First-principles data

Calculations on vacancy-mediated bismuth diffusion in copper dialuminide (CuAl₂) (No. 140) (substituting for Al, as a complex with a vacant Al site) with RPBE on r²SCAN geometries (remark: not checked against measurements; an upper bound; activation energies built on it missed their lab check) yield a diffusion barrier along [001] of 1.07 eV, an upper bound on the migration barrier within the (110) plane of 1.14 eV, an upper bound on the migration barrier for three-dimensional diffusion of 1.22 eV and a maximum saddle-point energy of the dopant-moving jumps, with the lowest dopant–vacancy pair as zero of 0.81 eV. Calculations on substitutional Cl at the O site in a-InGaZnO with In:Ga:Zn = 1:1:4 (O site, d(O–Zn) = 1.97, 1.97 Å and d(O–In) = 2.08, 2.48 Å in the pristine structure) with HISS (remark: a learned potential made the glass; not checked against measurements; one site in one model; includes a lasting rearrangement of the glass) yield a Fermi level, counted upwards from the conduction band minimum, at which the ion takes two electrons and parts into a neutral O vacancy and a distant ion (charge +1) of 0.05 eV. Calculations on a substitutional chlorine atom in diamond (carbon) (spin-polarized, total moment 2 μB at charge state +1 and 3 μB at charge state 0) with HISS (remark: the spin is unsure; from an extrapolated curve; such barriers missed their lab check, and real ones can be far lower) yield a classical thermal barrier for electron capture from the 1D configuration-coordinate model, starting charge state +1 of 1.33 eV and a classical activation energy for hole capture at charge 0, from the CC diagram of 2.27 eV. With B3LYP-D4/C-PCM, we obtain for the Ge-Si acid-hydrolysis TS2 of the SiGe cluster model Ge(SiH₃)₃-SiH₃ with H₃O⁺ in water (3 further explicit waters, etchant at 1 mol/L, dissociative path; at this point: Ge-O forms) a distance between the central Ge and the leaving Si of 3.437 Å, an imaginary frequency (absolute value) of 109 cm⁻¹, a germanium–oxygen separation along the forming bond of 2.625 Å and a ∠(incoming group···central atom–leaving group) of 59 °. With r²SCAN+rVV10 on rescaled rev-vdW-DF2 geometries, we obtain for tantalum replacing one cobalt atom in the outermost layer of the (110) surface of CoSi₂ terminated by cobalt and silicon (remark: the same calculation in rev-vdW-DF2 missed its lab check on pure metals) a Ta-on-Co substitutional formation energy E_form with chemical potentials from the elemental solids (Co ferromagnetic) of 1.21 eV. With harmonic transition-state theory on rev-vdW-DF2, we obtain for the reaction SiH3N(CH3)2* → SiH2N(CH3)2* + H* on Si-terminated C54-TiSi2(111) precovered with 5.9 I per nm² (1.36 nm² cell) (remark: this method missed its lab check on clean surfaces' barriers; the layer has a lower arrangement that the search missed; the saddle has no imaginary mode on a rigid slab; the surface itself rearranges; any barrier to entering the layer is left out; may be too fast, as any rise to the separated fragments isn't counted) a log10 of the probability of reaction per impinging gas molecule at 300 °C, provided the layer does not block it of -9.2. With r²SCAN ΔSCF on r²SCAN+rVV10 geometries, we obtain for a C atom (in C4H10InO3; bonded to 2 H, C and In) of the adsorbed product of the step O-InEt2* + O3 → O-InEt(OOOEt)* (earlier: InEt3 binds at O-H and loses Et as C2H6) on α-cristobalite SiO2(101) with 4.9 single silanols per nm² (coverage 0.61 per nm²) (remark: its lab check passed, but had no case like this; the product may have lower forms) a BE(C 1s) relative to E_vac of the surface prior to adsorption (single-line experimental calibration) of 289.95 eV. Calculations on Hf on Zr's site next to Si on Zr's site in monoclinic ZrO2 (P21/c) (charge 0, atom: O with 1 Si at 1.64 Å, 1 Zr at 2.19 Å and 1 Hf at 2.21 Å, 1.6 Å from the defect) with r²SCAN ΔSCF (remark: such values missed their lab check) yield a ΔEB(O 1s) relative to the same site in the perfect lattice of 1.11 eV, an O 1s BE shift referenced to the mean over O sites in the pristine host of 0.89 eV, an initial-state component of the oxygen 1s XPS chemical shift, referenced to the same crystallographic site in the defect-free host of 0.52 eV and a final-state contribution to the O 1s core-level shift relative to the same site in the perfect crystal of 0.59 eV.